Simulation summary

We ran r2SCAN+rVV10 on the reaction MgCp2 → Mg(C5H5)* + C5H5* (dissociative adsorption) on bare Si(100)-p(2×2), buckled-dimer reconstruction (1.18 nm² cell) (remark: not checked against measurements) and found that its E_ads before reaction (negative = bound) is -1.11 eV, its reaction energy relative to the separated reactants is -1.50 eV and its energy of reaction from isolated reactants to product, at the best site identified is -2.14 eV.
When the reaction O-HfCl3* + NH3 → O-HfCl2(NH2)* + HCl (co-reactant's ligand exchange; following O-H* + HfCl4 → O-HfCl3* + HCl; the grafted Hf is bonded to one O and one OH of the surface) on α-cristobalite SiO2(101) with 4.9 Q3 silanols (single Si-OH) per nm² (1.63 nm² cell) is calculated with RPBE//r2SCAN+rVV10 (remark: not checked against measurements), the E_ads before reaction (negative = bound) is -0.74 eV, the E(separated products) − E(separated reactants) is 0.78 eV, the reaction energy from separated reactants to separated products, best site found is 0.73 eV, the energy change from separated reactants to products still adsorbed on the surface is 0.74 eV and the energy cost of desorbing the gaseous product from the surface is 0.03 eV.